Simulation summary

Compound & Space group & System & Functional & Remark & Result \\
\hline
Co$_{2}$Fe$_{2}$Mn & C2/m & - & MEAM (force field) & doubtful: it relaxed to a cell whose proportions differ from the given one's by over 8% & atomic volume 11.5 A^3/atom \\
C54 TiSi2 & Fddd & (100) surface, 6.0 Å film & WC & doubtful: it includes the strain energy of another functional's geometry & surface energy σ 2.42 J/m² \\
ZnMg$_{2}$O$_{3}$ & - & slab cut parallel to the (001) plane, around 9 Å thick, {110} surface in the parent cubic setting, substitutional Cu on the outermost Mg sites & DFT-PBE & - & work function 5.69 eV \\
As$_{2}$Te$_{3}$ & - & neutral point defect Te$_{\mathrm{As}}$ in a sheet, 30-atom cell, Te-rich growth conditions & DFT (r2SCAN) & - & defect formation energy 0.84 eV \\